First-principles data

We ran HSE12s on Zr4Co7Ge6 in Im-3m and found that its density of states within about 0.4 eV of the Fermi level is 0.547 states/eV per atom.
We ran MGGAC on a neutral O interstitial in Ra2ScPtO6 in Fm-3m (40-atom cell) and found that its density of states within about 0.4 eV of the Fermi level is 0.473 states/eV per atom.
We ran BEEF-vdW on neutral Pd_La (next to 8 Cu and 4 Pd) in La2PdCu3 in Fmmm (36-atom cell, μ_i = μ_i(pure element)) (remark: doubtful: it includes the strain energy of another functional's geometry) and found that its defect formation energy is 1.77 eV.
When SnSiGe2Se8 in C2 is calculated with hybrid DFT (HSE06), the mean distance from Ge to its 4 nearest neighbours is 2.370 Å and the mean distance from Si to its 4 nearest neighbours is 2.285 Å.
We ran DFT (PBEsol) on Ni_Co (site 2 of 2) in LaYCo4 in Pmmm (on 1 of 16 sublattice sites) and found that its lattice constant a is 3.840 Å, its lattice constant b is 4.062 Å, its lattice constant c is 6.683 Å, its mean distance from the doped site to its 3 nearest neighbours is 2.307 Å and its change in volume per atom is -0.066 %.
When the FeSeS(001) surface in P2_13 (film 8.3 angstroms in thickness) is calculated with DFT (r2SCAN), the ionization potential is 5.09 eV.
We ran hybrid DFT (HSE06) on a neutral Ca-on-Au antisite in SrCa3Au4 in P4/mmm (32-atom cell) and found that its density of states within about 0.4 eV of the Fermi level is 0.556 states/eV per atom.
When SnAsSe3 in R3m is calculated with DFT-LDA, the density of states within about 0.2 eV of the Fermi level is 0.502 states/eV per atom.